DFT results

| crystal | symmetry | case | experiment | functional | result |
|---|---|---|---|---|---|
| cubic Ga₄ZnMgO₈ | F-43m, no. 216 | neutral oxygen vacancy defect (Vac_O) (next to 3 Ga and 1 Mg), 28-site supercell | undoped Zn0.5Mg0.5Ga2O4 (alloy, spinel, Fd-3m): optical gap 4.75 eV (single crystal, 298 K, direct, from α² extrapolation, optical absorption) | GGA-PBE | calculated maximum gap around the Fermi energy 1.205 eV; calculated energy gap between occupied and unoccupied states 1.205 eV |
| monoclinic BiSbTe₃ | P2/m, no. 10 | lead-for-bismuth substitution (Pb_Bi), 12.5% Pb doping | - | PBE+D3(BJ) | calculated energy gap between occupied and unoccupied states 0.000 eV |
| spinel cadmium indate | - | neutral indium vacancy defect (Vac_In), 28-site supercell | - | GGA-PBEsol | mean radial displacement of the defect's first coordination shell (positive outward) 0.241 angstrom; maximum host-atom displacement 0.266 angstrom |
| monoclinic GaCaSr₃LiAs₄ | Cm, no. 8 | - | - | PET-OMat-S (machine-learned potential) | VRH shear modulus G 22.43 GPa; polycrystalline Young's modulus (Hill) 56.01 GPa; highest Γ-point phonon frequency of the simulation cell 443.8 1/cm; mixing enthalpy with respect to Cm LiCa₄GaAs₄ and Cm LiSr₄GaAs₄ -11.88 meV/atom |
| hexagonal zirconium mononitride | P6₃/mmc, no. 194 | (10-10)-oriented surface, 8.2 Å thin film | - | PET-OMat-S (machine-learned potential) | γ_surf 1.5 J/m^2 |
| trigonal Al₂InBP₄ | P3m1, no. 156 | (11-20)-oriented surface, 9.4 Å thin film | - | r²SCAN | E_vac − E_CBM 4.0 eV |
| rhombohedral chromium silicon telluride | R-3, no. 148 | - | - | PBE+rVV10L+U | calculated energy gap between occupied and unoccupied states 0.044 eV |
| trigonal Ga₂AlIn₃P₃As₃ | P31m, no. 157 | (10-10)-oriented surface, 6.2 Å thin film | - | PBE+D3(BJ) | valence band maximum below the vacuum level 5.2 eV |